First-principles data

wurtzite zinc(II) oxide, defect pair of the Zn vacancy and Sn on the Zn site (V_{Zn}–Sn_{Zn}), net charge +2, S = 1 spin state, roughly Cs-symmetric by PBEsol on HSE06 geometries → net spin on all the O atoms 1.71 electrons, net spin on all the Sn atoms 0.00 electrons, net spin on all the Zn atoms 0.29 electrons
quartz (silicon dioxide) (space group P3₂21), defect pair of the O vacancy and Zr on the Si site (V_{O}–Zr_{Si}), spin-1/2 center with charge -1 and roughly C1 symmetry by DD-PBE0 on HSE06 geometries → net spin on all the O atoms 0.21 electrons, net spin on all the Si atoms 0.12 electrons, net spin on all the Zr atoms 0.66 electrons
m-zirconium oxide, Sn on the Zr site (Sn_{Zr}), spin-1/2 center with charge +1 and roughly C1 symmetry by DD-PBE0 on HSE06 geometries → net spin on all the O atoms 1.04 electrons, net spin on all the Sn atoms -0.01 electrons, net spin on all the Zr atoms -0.04 electrons